Calculated properties

At the HSE06+D3 level, Zr2SSe3 (Pmn21) shows a cell volume per atom of 25.7 Å³/atom.

At the BLYP level, Ru3CoRh2Al6 (Cmmm) shows a cell volume per atom of 13.9 Å³/atom.

At the BEEF-vdW level, Sc2Ni3Sn2 (Cm) shows a cell volume per atom of 17.3 Å³/atom.

At the HSE06 hybrid DFT level, CoPtCu12 (R-3) (remark: not the ground state) shows a cell volume per atom of 12.3 Å³/atom.

At the MACE-MPA-0 (machine-learned potential) level, W5Ta4 (I4/mmm) shows a cell volume per atom of 16.9 Å³/atom.

According to MS-B86bl, CsRbC2O2 (Cmcm) has a cell volume per atom of 22.0 Å³/atom.

At the PET-OMat-S (machine-learned potential) level, SnGeSSe (Pmmn) shows a cell volume per atom of 24.8 Å³/atom.

At the r²SCAN+rVV10 level, FeCo5Al6 (Cmmm) shows a cell volume per atom of 11.2 Å³/atom.

At the HSE06 hybrid DFT level, Cu2HfSe2Te (C2/m) shows a cell volume per atom of 23.5 Å³/atom.

At the MACE-MPA-0 (machine-learned potential) level, Ti3Cr3Si2 (R32) shows a cell volume per atom of 13.1 Å³/atom.

At the r²SCAN+D3(BJ)-ATM level, HfRuSi (Pnma) shows a cell volume per atom of 15.6 Å³/atom.

According to MACE-MPA-0 (machine-learned potential), LaCu2As2 (Fmmm) has a cell volume per atom of 18.9 Å³/atom.

According to PET-OMat-S (machine-learned potential), GaAlTe3 (Cc) has a cell volume per atom of 33.1 Å³/atom.

At the DFT (PBEsol) level, VMoSi4 (Cmme) shows a cell volume per atom of 12.9 Å³/atom.

At the HSE06 hybrid DFT level, CdInGaSe2Te2 (C2) shows a cell volume per atom of 31.5 Å³/atom.

At the DFT (PBEsol) level, ZnCdHg2S3Se (Pm) shows a cell volume per atom of 24.3 Å³/atom.